## Sb_Ge at the NiGe(212)/Ge(001) interface, 1.55×10¹⁴ atoms/cm²
DFT-r2SCAN results
remark: the Fermi level reaches a band edge; an idealized interface; this method failed its lab check
n-type Schottky barrier ΦBn: 0.25 eV
Schottky barrier height to p-type material, φBp: 0.11 eV

## P-3m1 PtTe2(0001) on P-3m1 MgAl2C2(0001)
r2SCAN+rVV10 results
remark: this method failed a lab check: work of separation
work of interfacial separation: 0.54 J/m²

## F-43m AlP(110) on Pnma Sn2S3(101)
r2SCAN+rVV10 with HSE06 band edges results
valence-band edge of AlP above that of Sn2S3: -0.53 eV
conduction-band edge of AlP above that of Sn2S3: 0.51 eV

## InAlAs (In content 56.25%)/In0.875Al0.125As0.4375P0.5625 on a (110) AlAs0.4375Sb0.5625 substrate
HSE06+SOC results
conduction-band edge of In0.875Al0.125As0.4375P0.5625 above that of In0.5625Al0.4375As: -0.148 eV
valence-band edge of In0.5625Al0.4375As above that of In0.875Al0.125As0.4375P0.5625: 0.070 eV
calculated energy gap of In0.5625Al0.4375As: 1.178 eV
calculated energy gap of In0.875Al0.125As0.4375P0.5625: 1.100 eV

## KNdS2(10-14)/ferroelectric orthorhombic ZrO2(110)
r2SCAN+rVV10 with HSE06 band edges results
remark: 4f levels left out
valence-band edge of KNdS2 above that of ZrO2: 1.94 eV
conduction-band edge of KNdS2 above that of ZrO2: -0.49 eV

## crystalline VWN2 on amorphous Al2O3 with 7 O/nm² between them
DFT-r2SCAN results
remark: a learned potential made the glass
Φm of the separated electrode: 6.287 eV

## Ta2N(0001)/Sc2O2S(0001)
r2SCAN+rVV10 results
smallest cross-interface atomic separation: 2.05 Å
interfacial dipole energy: 1.45 eV

## CaTi2O4(001)/Cu2CdSiTe4(110)
r2SCAN+rVV10 results
smallest cross-interface atomic separation: 1.85 Å
interfacial dipole energy: -1.44 eV

## Mo5Si3(100)/BaTe(100)
r2SCAN+rVV10 results
smallest cross-interface atomic separation: 2.83 Å
interfacial dipole energy: 1.82 eV

## Zr3Ti/a-SiO2 gate stack
DFT-r2SCAN results
remark: a learned potential made the glass
Φm,eff: 3.540 eV
Φm of the separated electrode: 3.409 eV
ideal work of separation with unrelaxed surfaces: 2.913 J/m²

## crystalline Sr/a-Al2O3 gate stack
DFT-r2SCAN results
remark: a learned potential made the glass; this method failed its lab check
Φm,eff: 3.245 eV

## AgScO2(0001)/MoSe2(0001)
r2SCAN+rVV10 with HSE06 band edges results
valence-band edge of AgScO2 above that of MoSe2: 0.38 eV
conduction-band edge of AgScO2 above that of MoSe2: 2.50 eV

## Tl(0001)/YPO4(100)
r2SCAN+rVV10 results
remark: this method failed a lab check: a work of adhesion's change between two substrates
work of separation (WoS): 0.49 J/m²
Wad (capped at 2γ_metal): 0.49 J/m²
wetting angle θ: 88 degrees

## Ir(111)/MgTiO3(10−14)
r2SCAN+rVV10 results
remark: this method failed a lab check: a work of adhesion's change between two substrates
work of separation (WoS): 1.25 J/m²
Wad (capped at 2γ_metal): 1.25 J/m²
wetting angle θ: 125 degrees

## AlGaN (Al content 93.75%)/InAlN (In content 12.5%) on a (0001) GaN substrate
HSE06+SOC results
remark: this method failed a lab check: barrier for holes
valence-band edge of Al0.9375Ga0.0625N above that of In0.125Al0.875N: 0.018 eV

## SiGe (Ge content 3.125%)/SiGe (Ge content 50%) on a (001) Si substrate
HSE06+SOC results
conduction-band edge of Si0.5Ge0.5 above that of Si0.96875Ge0.03125: 0.172 eV
valence-band edge of Si0.96875Ge0.03125 above that of Si0.5Ge0.5: -0.488 eV
calculated energy gap of Si0.96875Ge0.03125: 1.097 eV
calculated energy gap of Si0.5Ge0.5: 0.781 eV

## I4/mcm Ba3SiO5(112) on Fm-3m PbS(110)
r2SCAN+rVV10 with HSE06 band edges results
valence-band edge of Ba3SiO5 above that of PbS: -1.39 eV

## Ir(111) on Sr2TiO4(001) (K2NiF4 structure)
r2SCAN+rVV10 with HSE06 band edges results
remark: the interface didn't stay intact
n-type Schottky barrier: 1.78 eV

## Cr3Ga on InAs(110)
r2SCAN with HSE06 band edges results
remark: this method failed its lab check
n-type Schottky barrier: -0.36 eV
p-type Schottky barrier: 0.61 eV

## SnO(001)/rhombohedral MoS2(0001)
r2SCAN+rVV10 with HSE06 band edges results
valence-band edge of SnO above that of MoS2: 1.02 eV
conduction-band edge of SnO above that of MoS2: -0.15 eV

## Hf2S(0001)/AgAlO2(10-10) Schottky contact
r2SCAN+rVV10 with HSE06 band edges results
remark: this method failed a lab check: a barrier's change between two metals on one substrate
n-type Schottky barrier: 0.34 eV
p-type Schottky barrier: 2.53 eV

## ScPt(110)/La2Si2O7(011) Schottky contact
r2SCAN+rVV10 with HSE06 band edges results
remark: this method failed a lab check: a barrier's change between two metals on one substrate
n-type Schottky barrier: 2.24 eV
p-type Schottky barrier: 4.71 eV

## P41212 TeO2(101) on Fm-3m ZrN(100)
r2SCAN+rVV10 results
remark: this method missed its lab check
optical dielectric constant of the film along the surface normal: 5.25

## NaInS2(10-14)/ZnSe(110)
r2SCAN+rVV10 results
work of interfacial separation: 0.46 J/m²
smallest cross-interface atomic separation: 2.44 Å
interfacial dipole energy: -1.25 eV